Calculations on rhombohedral MgCd₄S₂Se₃ (R3m) with PET-OMat-S (machine-learned potential) yield a volume of 28 Å³ per atom.
Calculations on monoclinic Mn₃Fe₂IrSi₆ (C2/m) with r2SCAN-L yield a density of states within about 0.4 eV of the Fermi level of 0.637 states/eV per atom.
Calculations on trigonal LaScCu₂O₄ (P-3m1) with DFT-r2SCAN yield a shear modulus (Hill average) of 27.46 GPa, a Young's modulus (Hill average) of 76.53 GPa, an elastic constant C11 of 153.6 GPa, an elastic constant C12 of 77.86 GPa and an elastic constant C13 of 96.39 GPa.
With DFT-HSE06, we obtain for tetragonal GaBN₂ (P-4m2) (ε_[110] = -1%, uniaxial) a lattice constant a of 2.805 Å, a lattice constant c of 4.218 Å, a density of 5.430 g/cm³, a mean distance to the nearest neighbour of 1.700 Å, a shortest distance from N to its first shell of neighbours of 1.636 Å and a longest distance from N to its first shell of neighbours of 1.636 Å.
Calculations on cubic IrRh₃ (Pm-3m) with DFT-PBEsol yield a bulk modulus of 316 GPa.
With r2SCAN+SOC, we obtain for tetragonal Mg₃Cu₄Al (I4/mmm) a density of states within about 0.2 eV of the Fermi level of 0.228 states/eV per atom.
Calculations on cubic LuV₄Cu₃O₁₂ (Im-3) with DFT-PBEsol yield a density of states within about 0.4 eV of the Fermi level of 0.386 states/eV per atom, a spin polarisation near the Fermi level of 15.89 % and a largest spin moment on one atom of 0.196 μB.
Calculations on rhombohedral As₈Te₃ (R-3m) with rev-vdW-DF2 yield a volume of 24 Å³ per atom.